{"formula": "Li₄NiMoO₆", "sg": "C2", "xc": "r2SCAN+U", "mean atomic volume [Å³ per atom]": 9}
{"formula": "Cd₂FeNpO₆", "sg": "P1̄", "xc": "r2SCAN+U", "principal component of the electric field gradient at the cadmium site [×10²¹ V/m²]": 14.9, "(Vxx − Vyy)/Vzz at the Cd site": 0.09, "principal component of the electric field gradient at the iron site [×10²¹ V/m²]": 16.0, "(Vxx − Vyy)/Vzz at the Fe site": 0.17}